{"compound": "diamond cubic Si", "space_group": "Fd-3m", "system": "C on Si's site next to Ga on Si's site, charge -1, atom: Ga with 1 C at 2.15 Å and 3 Si at 2.44 Å, part of the defect", "method": "PBEsol ΔSCF on r2SCAN geometries", "remark": "such values missed their lab check, which had only other elements; one k-point can split like atoms by about 0.3 eV", "Ga 2p XPS chemical shift vs. Ga on the Si site (q = -1) [eV]": 0.35}
{"compound": "ligand substitution reaction [Ru(H2O)6]³⁺ + C2H4N4 → [Ru(C2H4N4)(H2O)5]³⁺ + H2O in water", "system": "ligand, in any protonation state: 3-amino-1,2,4-triazole", "method": "LC-ωPBE-D3(BJ)/SMD//B3LYP-D4 with no outer waters", "remark": "the same calculation in ωB97M-V/SMD missed its lab check; the method's mean absolute error on like measurements is 8.8 log units", "binding constant expressed as log10 K at 25 °C": 12.4}
{"compound": "tetragonal (P42/nmc) Hf0.5Zr0.5O2:Co with Co at a cation-site fraction of 3.12% and compensating V_O at an O-site fraction of 1.56%", "system": "zero stress, one Zr16Hf15CoO63 special quasirandom structure (SQS)", "method": "r2SCAN+rVV10", "remark": "not checked against measurements", "shortest pseudocubic lattice parameter [Å]": 5.065, "middle pseudocubic lattice parameter [Å]": 5.066, "longest pseudocubic lattice parameter [Å]": 5.175}
{"compound": "the gas-phase reaction Hf(CH3)2Cp2 + Si(NH2)4 → Hf(NHSi(NH2)3)(CH3)Cp2 + CH4", "system": "second reactant: a molecular model of an amino group; surface modeled: silicon nitride", "method": "transition-state theory with Eckart tunneling on ωB97M-V//ωB97X-D3(BJ)", "remark": "not checked against measurements", "base-10 logarithm of the limiting high-pressure rate constant k∞ in cm³ molecule⁻¹ s⁻¹ at 100 °C": -25.4, "base-10 logarithm of the limiting high-pressure rate constant k∞ in cm³ molecule⁻¹ s⁻¹ at 200 °C": -23.7, "base-10 logarithm of the limiting high-pressure rate constant k∞ in cm³ molecule⁻¹ s⁻¹ at 300 °C": -22.5, "base-10 logarithm of the limiting high-pressure rate constant k∞ in cm³ molecule⁻¹ s⁻¹ at 400 °C": -21.6}